Simulation summary

Crystal & Space group & Method & Result \\
\hline
KTl2Sn2Br7 & Imm2 & r2SCAN+rVV10 & me*[001] 0.34 mₑ; a-axis electron effective mass 1.2 mₑ; electron effective mass along [010] 11 mₑ \\
Ca2Cu3O4Br2 & I4/mmm & r2SCAN+U & formation energy per atom -1.67 eV per atom \\